Q: What does r2SCAN give for Y2ScGaN4 in R-3m?
A: The calculated widest gap near the Fermi level is 0.990 eV and the calculated gap between filled and empty levels is 0.990 eV.

Task: estimate the revPBE result for Li₂Na₂Se₃S in P3m1, trigonal.
Answer: calculated band gap 0.45 eV